Simulation summary

Compound  Method  Remark  Energy relative to the R3m structure [meV/atom]
chalcopyrite AgInTe2  DFT-r2SCAN  doubtful: it includes the strain energy of another functional's geometry  -63.82